DFT results

According to HSE06 + spin-orbit coupling, a GaN/AlxGa1−xN (x = 0.25) heterostructure, coherently strained to (10−10)-oriented In0.125Al0.875N has a conduction-band edge of Al0.25Ga0.75N above that of GaN of 0.254 eV, a theoretical E_g(GaN) of 3.362 eV and a theoretical E_g(Al0.25Ga0.75N) of 3.836 eV. Measurements on the interface of GaN with Al0.25Ga0.75N find a conduction band offset of 0.36 eV (in size).